{"formula": "TiSiC₂", "sg": "No. 160", "xc": "LDA", "calculated band gap [eV]": 1.21}